First-principles data

## Ti₃V₂S₂Se₈ (space group P3m1, no. 156), constrained to the Zr₃V₂S₂Se₈ lattice
PBE+D3(BJ) results
net magnetization: 0.14 Bohr magnetons per atom

## Al2TeSe (space group R3m)
PBE+D3 results
hole eff. mass (directional harmonic avg.): 0.375 m_e
isotropic shear modulus μ (Hill approximation): 16.49 GPa
polycrystalline Young's modulus (Hill): 41.36 GPa
elastic stiffness c11: 80.64 GPa
elastic stiffness c12: 20.72 GPa

## Sc3AlN4 (space group Pm), +1% uniaxial strain along [100]
CHGNet 0.3.0 (machine-learned potential) results
remark: doubtful
strain-induced change in total energy: 1.282 meV atom⁻¹
longitudinal stress in uniaxial tension (+) or compression (−): 1.643 GPa

## Si₅Ge₂Sn₃ (space group Cm, no. 8)
PBEsol results
remark: doubtful: the k-mesh, or the interpolation on it, may be too coarse
average DOS within approximately ±0.2 eV of the Fermi level: 0.074 states/eV per atom

## Pb₂ZrNbO₆ (space group P4/mmm, no. 123), uniaxial strain ε = +2% along [001]
PBE results
average DOS within approximately ±0.2 eV of the Fermi level: 0.356 states/eV per atom
strain-induced change in total energy: 3.979 meV atom⁻¹
longitudinal stress in uniaxial tension (+) or compression (−): 4.547 GPa

## SiGe (space group Pm), +1.6% uniaxial strain along [010], other dimensions held
PBE results
average nearest-neighbor distance ⟨dNN⟩: 2.420 Å
minimum distance from Si to its nearest neighbors: 2.396 Å
first-shell Si bond distance (max.): 2.458 Å

## SiC (space group P-6m2, no. 187), uniaxial strain ε = -2% along [1-100]
PBEsol results
calculated bandgap energy: 1.80 eV
measured: unstrained SiC (2H, P63mc): band gap = 3.3 eV

## Ag2CuSn (space group Pmm2)
PET-OMat-S (machine-learned potential) results
V/N: 17.9 A^3/atom

## Pd₃Ge₂ (space group P-6m2, no. 187), constrained to the Ni₃Ge₂ lattice
r²SCAN results
average DOS within approximately ±0.2 eV of the Fermi level: 0.284 states/eV per atom

## hexagonal diamond Si
GW (G₀W₀@LDA) results
calculated minimum direct energy gap: 1.544 eV
measured: Si (phase not stated): smallest direct gap = 3.4 eV (4.2 K, at the Γ point)

## KBiRu₂O₆ (space group Imm2, no. 44)
r²SCAN results
net magnetization: 0.40 Bohr magnetons per atom

## LiBPbO4 (space group I-4)
r²SCAN results
electron effective mass m*: 0.63 m_e

## HgZnSnSe₂S₂ (space group C2, no. 5)
HSE06@PBE results
calculated bandgap energy: 1.75 eV

## CaMn3V4O12 (space group Im-3)
PBE results
net magnetization: 0.95 Bohr magnetons per atom

## NiCu₄ (space group R-3m, no. 166)
MEAM (force field) results
bulk elastic modulus: 151 GPa

## SrAl₂TiO₆ (space group R32, no. 155)
r²SCAN results
remark: doubtful: it includes the strain energy of another functional's geometry
enthalpy of formation: -3.11 eV atom⁻¹

## RuNiAl₄ (space group R-3m, no. 166), constrained to the RuNiSi₄ lattice
PBE results
average DOS within approximately ±0.2 eV of the Fermi level: 0.511 states/eV per atom

## Pb₂ZrSnO₆ (space group I4mm, no. 107)
WC results
remark: doubtful: it includes the strain energy of another functional's geometry
enthalpy of formation: -2.01 eV atom⁻¹

## Pb₂P₂O₇ (space group P2₁/c, no. 14), biaxially strained by +4.5% in the (001) plane
PBEsol results
cell length a: 5.349 Å
lattice parameter b: 10.62 Å
lattice constant c: 7.192 Å
mass per unit volume: 5.258 g/cc
average nearest-neighbor distance ⟨dNN⟩: 1.669 Å
minimum distance from P to its nearest neighbors: 1.516 Å
measured: unstrained Pb2P2O7 (P-1): density = 6.52 g/cm³

## CoTiO₂Br₂, two-dimensional crystal
PBEsol results
enthalpy of formation: -1.63 eV atom⁻¹

## K3TaNb2O9 (space group Cm)
PBE0@PBE results
calculated minimum direct energy gap: 4.952 eV

## GeSiO₄ (space group P321, no. 150), pressurized to 6 GPa
HSE06@PBE results
calculated minimum direct energy gap: 6.264 eV

## ZrTiH2 (space group Pmmm), +1% uniaxial strain along [010]
PBEsol results
first-shell Zr bond distance (max.): 2.015 Å
average strain perpendicular to the loading direction: -0.284 %

## Na2HgO2 (space group I4/mmm), +2.4% biaxial strain in the (001) plane, other dimensions held
PBE results
electron effective mass m*: 0.54 m_e

## ReSSe (space group P6₃mc, no. 186)
PBE+D3(BJ) results
average DOS within approximately ±0.2 eV of the Fermi level: 0.714 states/eV per atom

## LaMnAg2 (space group P4/mmm)
PBEsol results
enthalpy of formation: 0.11 eV atom⁻¹

## CoAu₂AgSn₄ (space group P2/m, no. 10)
MACE-MPA-0 (machine-learned potential) results
remark: without LO-TO splitting
maximum zone-center phonon frequency (no LO-TO splitting): 196 cm-1

## SrMnO3 (space group Pm-3m)
RPBE results
remark: not the ground state
Poisson's ratio (Voigt–Reuss–Hill average): 0.228
speed of sound (longitudinal, polycrystalline): 6.992 km/s
transverse elastic wave velocity in the polycrystal: 4.152 km/s
Debye temperature ΘD from the average sound velocity: 601.9 K

## W₄Se₇Te (space group Cm, no. 8)
PET-OMat-S+D3(BJ) (machine-learned potential) results
isotropic shear modulus μ (Hill approximation): 35.12 GPa
polycrystalline Young's modulus (Hill): 86.59 GPa
Poisson's ratio (Voigt–Reuss–Hill average): 0.233

## BaMgFeH₆ (space group F-43m, no. 216)
PBE results
remark: doubtful
hole eff. mass (directional harmonic avg.): 7.779 m_e

## InAlO₃ (space group I4/mcm, no. 140)
LDA results
V/N: 9.7 A^3/atom

## wurtz-stannite Li₂CdSnS₄
PBEsol results
first-shell Li bond distance (max.): 2.433 Å